{"formula": "Fe2Al(01-11) surface", "sg": "P-3m1, No. 164", "case": "Fe termination above Al", "xc": "r2SCAN", "work function [eV]": 4.7}
{"formula": "alpha-Al2O3", "sg": "R-3c, No. 167", "case": "As_Al defect, optimal growth conditions for forming the defect", "xc": "r²SCAN with HSE06 band edges", "formation energy with Fermi level at valence band top (charge +2) [eV]": -4.27, "formation energy with Fermi level at valence band top (charge +1) [eV]": -0.45, "formation energy with Fermi level at valence band top (charge 0) [eV]": 3.07, "formation energy with Fermi level at valence band top (charge -1) [eV]": 9.24, "formation energy with Fermi level at valence band top (charge -2) [eV]": 15.88, "formation energy with Fermi level at valence band top (charge -3) [eV]": 23.75}
{"formula": "KCa4(BO3)3", "sg": "Ama2, No. 40", "case": "Tb_Ca defect, Wyckoff position 4a at (0, 0, 0.47), chemical potentials most favourable to the defect", "xc": "r²SCAN with HSE06 band edges", "formation energy with Fermi level in mid gap [eV]": -0.66}
{"formula": "ordered Sb2Se2.25S0.75", "sg": "P-1, No. 2", "case": "V_S defect, on the 2i (0.18, 0.94, 0.12) site", "xc": "r²SCAN+rVV10 with HSE06 band edges", "remark": "further charges may be stable", "zero phonon line (hole capture at charge 0) [eV]": 0.79, "relaxation energy (hole capture at charge 0) [eV]": 0.61, "mean phonon energy (hole capture at charge 0) [meV]": 8, "lower bound on the Huang Rhys factor (hole capture at charge 0)": 78.4, "classical barrier to nonradiative capture (hole capture at charge 0) [eV]": 0.01}
{"formula": "Zr5Sn3Si(10-10) surface", "sg": "P63/mcm, No. 193", "case": "Sn termination above Zr", "xc": "r2SCAN", "tensile surface stress averaged over directions [N/m]": 2.6}
{"formula": "La10Si8O3", "sg": "P6/mmm", "case": "dilute Ir solute", "xc": "r2SCAN", "remark": "it replaces Si", "heat of solution at saturation [eV]": 0.31, "change of volume [Å³ per solute atom]": 0.3}
{"formula": "chalcostibite CuSbS2(001) surface", "sg": "Pnma, No. 62", "case": "Sb termination above S, from the bulk band edges", "xc": "r²SCAN+rVV10", "ionization potential [eV]": 4.5, "experiment": "CuSbS2 (Pnma): ionisation energy 4.98 eV (thermally treated, after in vacuo surface cleaning, residual Na and oxide, XPS)"}
{"formula": "RuAsTe", "sg": "P21/c, No. 14", "case": "Br_Te defect, optimal growth conditions for forming the defect", "xc": "r²SCAN with HSE06 band edges", "remark": "further charges may be stable", "formation energy with Fermi level at valence band top (charge +1) [eV]": 0.19, "formation energy with Fermi level at valence band top (charge 0) [eV]": 1.74}
{"formula": "Ca5Si3(001) surface", "sg": "I4/mcm, No. 140", "case": "a half layer of Si termination above 2 Ca", "xc": "r2SCAN", "work function [eV]": 3.9}
{"formula": "EuZnSi(0001) surface", "sg": "P63/mmc, No. 194", "case": "ZnSi termination above Eu and, on the other side, Eu termination above ZnSi", "xc": "r2SCAN", "mean surface energy [J/m²]": 1.21, "mean tensile surface stress averaged over directions [N/m]": -0.1}
{"formula": "InP", "case": "interstitial Cr (Cr_i) diffusion, +1 charge state, unpaired electrons: 5", "xc": "r2SCAN", "migration barrier (in all three dimensions) [eV]": 0.78}
{"formula": "LaSbO4(11-2) surface", "sg": "P21/c, No. 14", "case": "a half layer of O termination above O, 2 O, a half layer of O and Sb2O", "xc": "r2SCAN", "outer atoms move out from slab middle (O) [Å]": -1.77}
{"formula": "Ag2NiRhO4(11-1) surface", "sg": "P2/m, No. 10", "case": "2 O termination above Ag2NiRh", "xc": "r2SCAN", "moment within spheres of topmost atoms (Ni) [μB]": 0.84}
{"formula": "zinc-blende GaAs", "sg": "F-43m", "case": "Sn on As's site, in the growth that favours it most", "xc": "r²SCAN with HSE06 band edges", "formation energy with Fermi level in mid gap [eV]": 0.83}
{"formula": "Rb2NaCoF6", "sg": "Immm", "case": "(110) surface, ending in NaCoF4 over F, from the bulk band edges", "xc": "r²SCAN+U", "ionization potential [eV]": 7.7}
{"formula": "BaHfN2", "sg": "P4/nmm, No. 129", "case": "O_N defect, Wyckoff 2c, x = 0.25, y = 0.25, z = 0.68, in the chemical potential limit that most favors the defect", "xc": "r²SCAN with HSE06 band edges", "formation energy with Fermi level at valence band top (charge +1) [eV]": -2.04, "formation energy with Fermi level at valence band top (charge 0) [eV]": 0.24}